{"compound": "Ti3Ta2Ge3", "space_group": "P6_3/mcm, no. 193", "method": "r²SCAN", "electrons per atom (filled shells, Ti 3d)": 2.9, "band centre from the Fermi level (filled shells, Ti 3d) [eV]": -1.78, "electrons per atom (filled shells, Ta 5d)": 4.2, "band centre from the Fermi level (filled shells, Ta 5d) [eV]": -2.73, "electrons per atom (filled shells, Ge 4s)": 1.3, "band centre from the Fermi level (filled shells, Ge 4s) [eV]": -9.65}
{"compound": "Rb2CeYSe4", "space_group": "P2/m, no. 10", "method": "r2SCAN+rVV10", "electrons per atom (filled shells, Rb 4p)": 6.0, "band centre from the valence band top (filled shells, Rb 4p) [eV]": -11.78, "electrons per atom (filled shells, Ce 5d)": 1.7, "electrons per atom (filled shells, Ce 4f)": 1.2, "band centre from the valence band top (filled shells, Ce 4f) [eV]": -0.25, "electrons per atom (filled shells, Y 4d)": 1.7}
{"compound": "CsTlWBr6", "space_group": "P-31c, no. 163", "method": "r2SCAN+U+rVV10", "electrons per atom (filled shells, Br 4p)": 5.4, "band centre from the valence band top (filled shells, Br 4p) [eV]": -2.11}
{"compound": "Hf2Ni2Rh4B", "space_group": "I4/mmm, no. 139", "method": "r²SCAN", "electrons per atom (filled shells, Hf 5d)": 2.8, "band centre from the Fermi level (filled shells, Hf 5d) [eV]": -3.14, "electrons per atom (filled shells, Ni 3d)": 8.8, "band centre from the Fermi level (filled shells, Ni 3d) [eV]": -1.85, "electrons per atom (filled shells, Rh 4d)": 8.3, "band centre from the Fermi level (filled shells, Rh 4d) [eV]": -3.01}
{"compound": "TiTaMn2", "space_group": "Fm-3m, no. 225", "method": "r²SCAN", "electrons per atom (filled shells, Ti 3d)": 2.9, "band centre from the Fermi level (filled shells, Ti 3d) [eV]": -1.81, "electrons per atom (filled shells, Ta 5d)": 4.1, "band centre from the Fermi level (filled shells, Ta 5d) [eV]": -2.37, "electrons per atom (filled shells, Mn 3d)": 6.0, "band centre from the Fermi level (filled shells, Mn 3d) [eV]": -1.53}
{"compound": "Tl3InO3", "space_group": "P2_1/m, no. 11", "method": "r2SCAN+rVV10", "electrons per atom (filled shells, In 5p)": 0.8, "band centre from the valence band top (filled shells, In 5p) [eV]": -3.53, "electrons per atom (filled shells, O 2p)": 4.9, "band centre from the valence band top (filled shells, O 2p) [eV]": -2.42}
{"compound": "Sr4Au2Bi5", "space_group": "P2/m, no. 10", "method": "r2SCAN+rVV10", "electrons per atom (filled shells, Au 5d)": 9.8, "band centre from the Fermi level (filled shells, Au 5d) [eV]": -4.50, "electrons per atom (filled shells, Bi 6s)": 1.9, "band centre from the Fermi level (filled shells, Bi 6s) [eV]": -10.77, "electrons per atom (filled shells, Bi 6p)": 3.9, "band centre from the Fermi level (filled shells, Bi 6p) [eV]": -2.18}
{"compound": "BaCuGa3", "space_group": "Cmcm", "method": "r²SCAN", "electrons per atom (filled shells, Ba 5p)": 5.9, "band centre from the Fermi level (filled shells, Ba 5p) [eV]": -13.24, "electrons per atom (filled shells, Cu 3d)": 9.7, "band centre from the Fermi level (filled shells, Cu 3d) [eV]": -3.03, "electrons per atom (filled shells, Ga 4s)": 1.3, "band centre from the Fermi level (filled shells, Ga 4s) [eV]": -5.89}